DFT results

PdNiO3 in C2/c was studied in r2SCAN+U, where its mean Bader basin volume (Ni) equals 10.6 Å³, its mean Bader basin volume (Pd) equals 11.0 Å³ and its mean Bader basin volume (O) equals 11.6 Å³.
Within r2SCAN meta-GGA, Rh5Sc3Si2 in P4/mbm is found to have a mean Bader basin volume (Sc) of 10.5 Å³, a mean Bader basin volume (Rh) of 20.7 Å³ and a mean Bader basin volume (Si) of 10.4 Å³.
C12H16Cl3N8Ru in C2/c was studied in r2SCAN+rVV10, where its mean Bader basin volume (Ru) equals 12.3 Å³, its mean Bader basin volume (C) equals 10.3 Å³, its mean Bader basin volume (N) equals 13.2 Å³, its mean Bader basin volume (H) equals 5.2 Å³ and its mean Bader basin volume (Cl) equals 32.8 Å³.
HfTiCo2Ir2Zn2 in P-4m2 was studied in r2SCAN meta-GGA, where its mean Bader basin volume (Hf) equals 11.9 Å³, its mean Bader basin volume (Ti) equals 9.0 Å³, its mean Bader basin volume (Co) equals 13.1 Å³, its mean Bader basin volume (Ir) equals 21.1 Å³ and its mean Bader basin volume (Zn) equals 11.3 Å³.